[Mo(SO4)(H2O)5]+ in aqueous media, octahedral, quartet, ligand bound by 1 sulfuryl O; ligand, in any protonation state: sulfate by B3LYP-D4/C-PCM with 12 explicit outer waters → mean bond length from Mo to the ligand's sulfuryl O 2.097 Å, mean bond length ⟨Mo–Ow⟩ 2.139 Å, count of donated hydrogen bonds to outer-sphere water 8, number of solute–outer water hydrogen bonds with the solute as acceptor 4